DFT results

## Ir2Si(001)/Sr2Ge(001) Schottky contact
r2SCAN+rVV10 with HSE06 band edges results
remark: this method failed a lab check: a barrier's change between two metals on one substrate
n-type SBH: 0.51 eV
p-type SBH: 0.27 eV

## CoSn2 on SiGe(100)
r2SCAN with HSE06 band edges results
remark: this method failed its lab check
n-type SBH: 0.79 eV
p-type SBH: 0.24 eV

## Rb2Se(110)/Ag2O3(110) junction
r2SCAN+rVV10 results
work of separation (WoS): 1.45 J/m²
minimum atom–atom distance between film and substrate: 1.80 Å
potential step due to the interface dipole: -3.73 eV

## Pnnm CrB4(101) on Pnma BaI2(100)
r2SCAN+rVV10 results
remark: this method failed a lab check: work of separation
work of separation (WoS): 0.53 J/m²

## SrAg5(0001)/Ba2SnO4(001) Schottky contact
r2SCAN+rVV10 with HSE06 band edges results
remark: this method failed a lab check: a barrier's change between two metals on one substrate
n-type SBH: 1.61 eV
p-type SBH: 2.81 eV

## Pnma Co2Si(100) on Fm-3m SnTe(100)
r2SCAN+rVV10 results
remark: this method failed a lab check: work of separation
work of separation (WoS): 2.53 J/m²

## Bi(0001) on NiSi(011) (MnP structure)
r2SCAN+rVV10 results
interfacial cleavage energy: 1.03 J/m²
contact angle θ: 0 °
interfacial distance: 2.08 Å

## Co2Si on AlN(000-1)
r2SCAN results
specific interface energy γi: 2.65 J/m²